Crystal  Case  Method  Remark  Shortest Mg-Rh contact [Å]  Nearest-neighbor Mg-Mg distance (shortest) [Å]  Bader charge qB of the Mg impurity [e]  Segregation-induced normal expansion of the grain boundary, relative to the undecorated boundary [Å]
Mg at the grain boundary of a Σ3 (112)[1-10] symmetric tilt bicrystal of fcc Rh  sitting substitutionally on Rh positions, solute excess counted as 5.65 solute atoms per nm²  DFT-r2SCAN  the solute changed the boundary's structure  2.64  2.69  1.58  0.08